| Crystal | Case | Functional | Remark | Result |
|---|---|---|---|---|
| InGaZnO4 (amorphous, low density, 5.53 g/cm³) | O atom (of a hydroxyl; neighbours Zn at 1.97 Å (which has 4 O), Ga at 2.21 Å (5 O), In at 2.25 Å (6 O); H at 0.968 Å; 0.97 Å from the defect) at interstitial H (charge +1; as a hydroxyl; nearest metals Zn at 2.5 Å, Ga at 2.7 Å, In at 2.8 Å, Zn at 2.9 Å and Zn at 3.0 Å), 1 eV smearing, energy calibration from the experimental ZnO peak position | LAK with a full core hole on r²SCAN geometries | such values missed their lab check; a learned potential made the glass | photon energy at which the O K-edge absorption cross section first reaches 0.25 Mb 533.19 eV; absorption-weighted mean photon energy ⟨E⟩ at the O K edge from 528 to 548 eV 539.33 eV; 1st peak energy in O K-XANES (of 3 peaks) 535.8 eV; O K-edge XAS peak position (peak 2 of 3) 539.4 eV; oxygen K-edge NEXAFS peak position (3rd peak out of 3) 541.8 eV |
| non-crystalline In–Ga–Zn oxide with [In]:[Ga]:[Zn] = 1:4:1 | O atom (neighbours Ga at 1.80 Å (which has 4 O), Ga at 1.85 Å (4 O), In at 2.31 Å (6 O)), defect-free, melt-quenched sample 6, broadened by 1 eV, energy scale aligned to the experimental peak of ZnO | LAK with a full core hole on r²SCAN geometries | such values missed their lab check; a learned potential made the glass | photon energy at which the O K-edge absorption cross section first reaches 0.25 Mb 532.27 eV; absorption-weighted mean photon energy ⟨E⟩ at the O K edge from 528 to 548 eV 538.43 eV; 1st peak energy in O K-XANES (of 3 peaks) 534.7 eV; O K-edge XAS peak position (peak 2 of 3) 537.9 eV; oxygen K-edge NEXAFS peak position (3rd peak out of 3) 542.6 eV |
| non-crystalline In–Ga–Zn oxide with [In]:[Ga]:[Zn] = 2:1:3 | O atom (neighbours Ga at 1.86 Å (which has 4 O), Zn at 2.10 Å (4 O), Zn at 2.19 Å (4 O), In at 2.19 Å (5 O); 2.37 Å from the defect) at an O vacancy (charge 0; the missing O was bonded to 2 In, 1 Ga and 1 Zn; nearest metals In at 1.9 Å, In at 2.2 Å, Ga at 2.4 Å, Zn at 3.0 Å and Zn at 3.4 Å), 1 eV smearing, energy calibration from the experimental ZnO peak position | r²SCAN with a full core hole | such values missed their lab check; a learned potential made the glass; includes a lasting rearrangement of the glass | photon energy at which the O K-edge absorption cross section first reaches 0.25 Mb 531.63 eV; absorption-weighted mean photon energy ⟨E⟩ at the O K edge from 528 to 548 eV 538.46 eV; 1st peak energy in O K-XANES (of 3 peaks) 534.7 eV; O K-edge XAS peak position (peak 2 of 3) 539.9 eV; oxygen K-edge NEXAFS peak position (3rd peak out of 3) 546.0 eV |
| amorphous In-Zn mixed oxide with a molar In-to-Zn ratio of 1:1 | O atom (neighbours Zn at 1.93 Å (which has 4 O), Zn at 1.97 Å (4 O), In at 2.11 Å (6 O), Zn at 2.11 Å (4 O)), defect-free, melt-quenched sample 5, broadened by 1 eV, energy scale aligned to the experimental peak of ZnO | r²SCAN with a full core hole | such values missed their lab check; a learned potential made the glass | photon energy at which the O K-edge absorption cross section first reaches 0.25 Mb 532.17 eV; absorption-weighted mean photon energy ⟨E⟩ at the O K edge from 528 to 548 eV 538.40 eV; X-ray energy at which the O K-edge absorption has its only peak 535.5 eV |
| amorphous In-Ga mixed oxide with a molar In-to-Ga ratio of 1:2 | O atom (neighbours Ga at 1.84 Å (which has 4 O), Ga at 1.89 Å (5 O), Ga at 2.11 Å (5 O)), defect-free, melt-quenched sample 7, broadened by 1 eV, energy scale aligned to the experimental peak of ZnO | r²SCAN with a full core hole | such values missed their lab check; a learned potential made the glass | photon energy at which the O K-edge absorption cross section first reaches 0.25 Mb 532.56 eV; absorption-weighted mean photon energy ⟨E⟩ at the O K edge from 528 to 548 eV 538.74 eV; 1st peak energy in O K-XANES (of 3 peaks) 534.7 eV; O K-edge XAS peak position (peak 2 of 3) 537.1 eV; oxygen K-edge NEXAFS peak position (3rd peak out of 3) 546.2 eV |
| amorphous In-Ga-Zn oxide (In:Ga:Zn = 3:2:1) | O atom (neighbours Ga at 1.84 Å (which has 4 O), Ga at 1.88 Å (4 O), Zn at 2.00 Å (5 O)), defect-free, quenched sample 8, 1 eV broadening, energy scale calibrated to ZnO's measured peak | LAK with a full core hole on r²SCAN geometries | such values missed their lab check; a learned potential made the glass | photon energy at which the O K-edge absorption cross section first reaches 0.25 Mb 532.60 eV; absorption-weighted mean photon energy ⟨E⟩ at the O K edge from 528 to 548 eV 538.68 eV; 1st peak energy in O K-XANES (of 3 peaks) 534.5 eV; O K-edge XAS peak position (peak 2 of 3) 537.6 eV; oxygen K-edge NEXAFS peak position (3rd peak out of 3) 542.6 eV |
| amorphous In-Ga mixed oxide with a molar In-to-Ga ratio of 2:1 | O atom (neighbours Ga at 1.97 Å (which has 6 O), In at 2.06 Å (5 O), In at 2.22 Å (6 O), Ga at 2.30 Å (5 O); 2.05 Å from the defect) at an O vacancy (charge +2; the missing O was bonded to 2 In and 1 Ga; nearest metals In at 2.2 Å, In at 2.2 Å, Ga at 2.9 Å, In at 3.1 Å and Ga at 3.2 Å), 1 eV smearing, energy calibration from the experimental ZnO peak position | r²SCAN with a full core hole | such values missed their lab check; a learned potential made the glass | photon energy at which the O K-edge absorption cross section first reaches 0.25 Mb 531.32 eV; absorption-weighted mean photon energy ⟨E⟩ at the O K edge from 528 to 548 eV 538.57 eV; 1st peak energy in O K-XANES (of 3 peaks) 534.5 eV; O K-edge XAS peak position (peak 2 of 3) 538.5 eV; oxygen K-edge NEXAFS peak position (3rd peak out of 3) 541.7 eV |
| amorphous Ga-Zn mixed oxide with a molar Ga-to-Zn ratio of 1:1 | O atom (neighbours Ga at 1.85 Å (which has 4 O), Zn at 1.92 Å (4 O), Zn at 2.04 Å (5 O)), defect-free, melt-quenched sample 2, broadened by 1 eV, energy scale aligned to the experimental peak of ZnO | r²SCAN with a full core hole | such values missed their lab check; a learned potential made the glass | photon energy at which the O K-edge absorption cross section first reaches 0.25 Mb 531.99 eV; absorption-weighted mean photon energy ⟨E⟩ at the O K edge from 528 to 548 eV 538.57 eV; 1st peak energy in O K-XANES (of 4 peaks) 534.0 eV; O K-edge XAS peak position (peak 2 of 4) 538.7 eV; oxygen K-edge NEXAFS peak position (3rd peak out of 4) 542.4 eV; O K-edge NEXAFS peak position (4th of 4) 546.1 eV |
| amorphous Ga-Zn mixed oxide with a molar Ga-to-Zn ratio of 5:1 | O atom (neighbours Ga at 1.86 Å (which has 4 O), Ga at 1.90 Å (5 O), Ga at 2.13 Å (5 O), Zn at 2.15 Å (3 O); 3.45 Å from the defect) at an O vacancy (charge 0; the missing O was bonded to 2 Ga and 1 Zn; nearest metals Zn at 1.6 Å, Ga at 1.7 Å, Ga at 1.7 Å, Ga at 3.2 Å and Ga at 3.7 Å), 1 eV smearing, energy calibration from the experimental ZnO peak position | r²SCAN with half a core hole | such values missed their lab check; a learned potential made the glass | photon energy at which the O K-edge absorption cross section first reaches 0.25 Mb 532.25 eV; absorption-weighted mean photon energy ⟨E⟩ at the O K edge from 528 to 548 eV 539.56 eV; 1st peak energy in O K-XANES (of 2 peaks) 535.2 eV; O K-edge XAS peak position (peak 2 of 2) 541.3 eV |